DFT results

| Compound | Space group | System | Method | Remark | Result | experimental value |
|---|---|---|---|---|---|---|
| Ga2SSe2 | P3m1 | at a pressure of 3 GPa | PBE+D3 | - | density of states within about 0.2 eV of the Fermi energy 0.255 states/eV per atom | - |
| NbW2C3 | P63/mmc | - | GGA-PBEsol | - | formation energy per atom -0.1 eV atom⁻¹ | - |
| ordered W0.5Mo0.5Te2 | - | freestanding sheet | PET-MAD-S 1.6 (machine-learned potential) | - | formation energy per atom -0.2 eV atom⁻¹ | - |
| AgLi5AlSn | R3m | - | PBE+D3(BJ) | - | mean atomic volume 16 Å³/atom | - |
| Sn4GeSiO8 | P3m1 | - | PW91 | doubtful | hole conductivity effective mass (directional harmonic mean) 0.864 m0 | - |
| RbLiSO | P3m1 | constrained to the KLiSO lattice | GGA-PBE | - | mean nearest-neighbor separation 2.087 Å; Rb-site bond distance averaged over the first neighbor shell 2.971 Å | - |
| NbCoAl | Amm2 | - | GGA-PBE | - | mean atomic volume 14 Å³/atom | - |
| In3Cu5O4 | P2 | - | vdW-DF-cx | doubtful | density of states within about 0.4 eV of the Fermi energy 0.183 states/eV per atom | - |
| sphalerite (zinc sulfide) | - | biaxially strained by -1% in the (111) plane | GGA-PBE | - | frequency of the lowest Γ-point optical mode (negative values denote imaginary frequencies) 265.1 cm⁻¹; one-third of the trace of the high-frequency dielectric tensor 5.915; static refractive index n(0) averaged over directions 2.432; double refraction (ne − no) 0.021 | unstrained ZnS (cubic, F-43m): electronic permittivity = 5.13; unstrained ZnS (sphalerite, F-43m): refractive index = 2.37 (at 589 nm); unstrained ZnS (wurtzite, P63mc): size of the birefringence = 0.004 (single crystal, at 1400 nm) |
| CdTiNSb | P3m1 | - | TPSS | - | hole conductivity effective mass (directional harmonic mean) 0.984 m0 | - |
| ordered Sn0.5Ge0.25Si0.25 | P3m1 | biaxially strained by +0.75% in the (0001) plane | GFN1-xTB (tight binding) | - | ΔE vs. the undeformed cell 1.008 meV/atom; ⟨σ∥⟩ (tension positive) 0.788 GPa | - |
| Y4AsO4Cl | P2/m | - | GGA-PBE | - | unit-cell edge length a 6.632 Å; lattice constant b 3.853 Å; c-axis lattice parameter 6.820 Å; D_calc 5.050 g/cm3; mean nearest-neighbor separation 2.386 Å; lattice angle β of the conventional cell 90.87 deg | - |